GFN1-xTB (tight binding) predicts that ordered Sn0.125Si0.875C (Cm, No. 8) has an effective mass of electrons of 0.60 m_e.